First-principles data

| compound | symmetry | case | theory | remark | result |
|---|---|---|---|---|---|
| clean (010) surface of β-Ga$_{2}$O$_{3}$ | - | F atom (bonded to C; F-C 1.33 Å; one of 3 alike) of intact adsorbed hexafluoroacetylacetone (enol), areal coverage of 0.73 per square nanometer | r²SCAN ΔSCF on r²SCAN+rVV10 geometries | not checked against measurements; the surface is metastable, as it has a lower form; at best metastable, as a reacted form is lower; a bond of the surface opens | core-level F 1s binding-energy shift (relative to F bonded to C in gaseous Hhfac, F-C 1.35 Å) -0.63 eV; initial-state part of the F 1s shift (relative to F bonded to C in gaseous Hhfac, F-C 1.35 Å) 0.18 eV; final-state (screening) part of the F 1s shift (relative to F bonded to C in gaseous Hhfac, F-C 1.35 Å) -0.81 eV |
| adsorbate-free Ta(110) | - | F atom (bonded to C; one of 6 alike) of intact adsorbed hexafluoroacetylacetone (enol), areal coverage of 0.81 per square nanometer | PBEsol ΔSCF on r²SCAN+rVV10 geometries | not checked against measurements | core-level F 1s binding-energy shift (relative to F bonded to C in gaseous Hhfac, a mean over 6 such atoms, after adding the adsorbate-free surface's work function) -1.89 eV |
| (0001)-oriented hexagonal La$_{2}$O$_{3}$ with a hydroxylated surface carrying 10.0 OH sites per nm² | - | F atom (in F5W; bonded to W; F-W 1.90 Å; one of 2 alike) of the adsorbed product of the step O-H* + WF6 → O-WF5* + HF, areal coverage of 0.83 per square nanometer | r²SCAN ΔSCF on r²SCAN+rVV10 geometries | not checked against measurements; one of several forms of this termination; the surface is metastable, as it has a lower form; the product may have lower forms; a little less sure, as it converged slowly | F 1s core-electron binding energy shift (ΔCEBE) relative to F bound to W in an isolated WF$_{6}$ molecule -5.63 eV; final-state contribution to the F 1s core-level shift relative to F bonded to W in gas-phase WF$_{6}$ -1.19 eV |
| (2×1)-reconstructed Si(100) surface with one Si–OH and one Si–H per dimer, all Si–OH on the same side of the row | - | F atom (in F2Si; bonded to Si; one of 2 alike) of reacted SiF2 (turned into F2HOSi (with OH from the slab, on Si)), areal coverage of 0.85 per square nanometer | PBEsol ΔSCF on r²SCAN+rVV10 geometries | not checked against measurements; the surface is metastable, as it has a lower form; other products may be lower | F 1s core-electron binding energy shift (ΔCEBE) relative to F bound to Si in an isolated SiF$_{2}$ molecule -2.55 eV |
| bare NiAl(110) | - | F atom (in C4F4; bonded to C; F-C 1.31 Å; one of 2 alike) of reacted hexafluorobutadiene (split into 2 × F (on Al) and C4F4 (on Al and Ni)), coverage 1.08 per nm² | r²SCAN ΔSCF on r²SCAN+rVV10 geometries | not checked against measurements; other products may be lower | E$_{B}$(F 1s) plus adsorbate-free surface work function, minus E$_{B}$ of F bonded to C in gaseous C$_{4}$F$_{6}$ (F–C 1.31 Å) -2.52 eV; initial-state part of the F 1s shift (relative to F bonded to C in gaseous C4F6, F-C 1.31 Å, after adding the adsorbate-free surface's work function) -0.15 eV; final-state (screening) part of the F 1s shift (relative to F bonded to C in gaseous C4F6, F-C 1.31 Å, after adding the adsorbate-free surface's work function) -2.37 eV |
| 4H-SiC | - | defect pair of a Ge-for-Si substitution and a F-for-C substitution, 4H polytype, charge +3, on the C site with 4 Si at 1.88 to 1.90 Å and the Si site with 4 C at 1.89 to 1.90 Å, atom: F with 3 Si at 1.86 to 2.29 Å and 1 Ge at 2.36 Å, part of the defect | r²SCAN ΔSCF | such values missed their lab check, which had only other elements | F 1s core-level binding energy shift relative to substitutional F on the C site in charge state +1 0.83 eV; initial-state contribution to the F 1s core-level shift relative to substitutional F on the C site in charge state +1 1.31 eV; F 1s XPS shift due to final-state effects (referenced to fluorine substituting for carbon in the +1 charge state) -0.48 eV |
| bare GaN(10-10) | - | F atom (bonded to C; F-C 1.36 Å; one of 2 alike) of intact adsorbed hexafluorobutadiene, coverage 1.01 per nm² | HSE06 ΔSCF on r²SCAN+rVV10 geometries | not checked against measurements | E$_{B}$(F 1s) minus E$_{B}$ of F bonded to C in gaseous C$_{4}$F$_{6}$ (F–C 1.35 Å) -3.24 eV |
| amorphous Al2O3 with 7.2 OH per nm² | - | F atom (in HF, which has no bond to the surface; bonded to H; donating an H bond to O) of reacted SF4 (split into F2OS (with O from the slab, with no bond to the surface), HF (with H from the slab, with no bond to the surface) and F (on Al)), coverage 0.90 per nm² | PBEsol ΔSCF on r²SCAN+rVV10 geometries | not checked against measurements; one small patch, and a learned potential made the glass; the surface is metastable, as it has a lower form; other products may be lower | F 1s CLS relative to gas-phase SF$_{4}$ (F bonded to S, averaged over 4 atoms) -3.30 eV |
| gaseous chlorine trifluoride (ClF3) | - | F atom (bonded to Cl; F-Cl 1.61 Å), free molecule | all-electron r²SCAN ΔSCF on r²SCAN+rVV10 geometries | - | F 1s core-electron binding energy shift (ΔCEBE) relative to F bound to H in an isolated HF molecule 0.48 eV |
| HfZrO$_{4}$ | Pc, #7 | defect pair of a La-for-Hf substitution and a F-for-O substitution, polar orthorhombic phase, Hf and Zr in alternate (001) planes, charge 0, on the O site with 2 Hf at 2.04 to 2.13 Å and 1 Zr at 2.17 Å, atom: F with 1 Hf at 2.10 Å, 1 Zr at 2.26 Å, 1 La at 2.44 Å and 3 O at 2.57 to 2.71 Å, part of the defect | PBEsol ΔSCF on r²SCAN geometries | such values missed their lab check, which had only other elements | F 1s core-level binding energy shift relative to substitutional F on the O site in charge state +1 -0.17 eV |
| (001)-oriented anatase TiO$_{2}$ after surface hydroxylation (4.7 × 10¹⁴ terminal OH groups/cm²) | - | F atom (bonded to 2 Ti of the surface) of reacted HF (split into F (on Ti) and H (on O)), areal coverage of 0.78 per square nanometer | r²SCAN ΔSCF on r²SCAN+rVV10 geometries | not checked against measurements; the real surface's full reconstruction is left out; other products may be lower | F 1s core-electron binding energy shift (ΔCEBE) relative to F bound to H in an isolated HF molecule -5.09 eV; F 1s binding-energy shift excluding final-state relaxation, relative to F bound to H in gaseous HF -0.94 eV; final-state contribution to the F 1s core-level shift relative to F bonded to H in gas-phase HF -4.15 eV |
| bare (110) face of InP | - | F atom (bonded to P of the surface) of reacted SF6 (split into F3S (with no bond to the surface), 2 × F (on In) and F (on P)), areal coverage of 0.68 per square nanometer | PBEsol ΔSCF on r²SCAN+rVV10 geometries | not checked against measurements; other products may be lower | F 1s core-electron binding energy shift (ΔCEBE) relative to F bound to S in an isolated SF$_{6}$ molecule -4.08 eV |
| clean wz-ZnO(10-10) surface | - | F atom (in F4W; bonded to W; one of 3 alike) of the adsorbed product of the step WF5* → WF4* + F* (earlier: WF6 dissociates at its bond to F), areal coverage of 0.75 per square nanometer | HSE06 ΔSCF on r²SCAN+rVV10 geometries | not checked against measurements; the product may have lower forms; less sure, as electrons probably drifted into a level that the hole pulls down | F 1s core-electron binding energy shift (ΔCEBE) relative to F bound to W in an isolated WF$_{6}$ molecule -2.82 eV |
| bare (100) face of TiN | - | F atom (bonded to Ti of the surface; one of 3 alike) of reacted SF4 (split into FS (on Ti) and 3 × F (on Ti)), areal coverage of 0.86 per square nanometer | RPBE ΔSCF on r²SCAN+rVV10 geometries | not checked against measurements; other products may be lower | ΔE$_{B}$(F 1s) + Φ(adsorbate-free surface), relative to the average over 4 F bonded to S in gaseous SF$_{4}$ -7.27 eV |
| clean bixbyite In$_{2}$O$_{3}$(111) surface | - | F atom (bonded to In of the surface) of reacted ClF3 (split into ClF2 (on In and O) and F (on In)), areal coverage of 0.56 per square nanometer | r²SCAN ΔSCF on r²SCAN+rVV10 geometries | not checked against measurements; other products may be lower | F 1s CLS relative to gas-phase ClF$_{3}$ (F bonded to Cl, averaged over 3 atoms) -4.22 eV; initial-state contribution to the F 1s XPS shift relative to F bonded to Cl in the isolated ClF$_{3}$ molecule, averaged over 3 such atoms -2.47 eV; final-state component of the F 1s core-level shift (CLS) vs. F bonded to Cl in gas-phase ClF$_{3}$, mean of 3 such atoms -1.75 eV |
| trimethylsilylated α-cristobalite SiO$_{2}$(101) (2.4 OSiMe3/nm², 2.4 OH/nm²) | - | F atom (in F3S; bonded to S; F-S 1.59 Å) of reacted SF4 (split into CH3F3S (with CH3 from the slab, with no bond to the surface) and F (on Si)), areal coverage of 0.61 per square nanometer | PBEsol ΔSCF on r²SCAN+rVV10 geometries | not checked against measurements; one of several forms of this termination; other products may be lower | F 1s CLS relative to gas-phase SF$_{4}$ (F bonded to S, averaged over 4 atoms) -1.60 eV |
| clean CoSi$_{2}$(111) with the surface stacking sequence Si/Co/Si | - | F atom (bonded to C; F-C 1.34 Å; one of 2 alike) of intact adsorbed hexafluorobutadiene, areal coverage of 0.91 per square nanometer | r²SCAN ΔSCF on r²SCAN+rVV10 geometries | not checked against measurements; at best metastable, as a reacted form is lower | E$_{B}$(F 1s) plus adsorbate-free surface work function, minus E$_{B}$ of F bonded to C in gaseous C$_{4}$F$_{6}$ (F–C 1.35 Å) -2.00 eV; initial-state part of the F 1s shift (relative to F bonded to C in gaseous C4F6, F-C 1.35 Å, after adding the adsorbate-free surface's work function) 0.15 eV; final-state (screening) part of the F 1s shift (relative to F bonded to C in gaseous C4F6, F-C 1.35 Å, after adding the adsorbate-free surface's work function) -2.15 eV |
| amorphous HfO$_{2}$ surface with F at an areal density of 6.7 atoms/nm² | - | F atom (bonded to Cl; F-Cl 1.65 Å) of intact adsorbed ClF3, areal coverage of 0.84 per square nanometer | HSE06 ΔSCF on r²SCAN+rVV10 geometries | not checked against measurements; one small patch, and a learned potential made the glass; the surface is metastable, as it has a lower form; partly dissociated, with a bond stretched by over 18%; at best metastable, as a reacted form is lower; less sure, as electrons probably drifted into a level that the hole pulls down | F 1s BE relative to that of F bound to Cl in ClF$_{3}$ vapor (1.71 Å from the adjacent heavy atom) -0.59 eV |